MoV4 (space group R-3m, No. 166) by r²SCAN -> wavenumber of the lowest-lying optical phonon at the Brillouin zone centre (negative if imaginary) 211.7 cm-1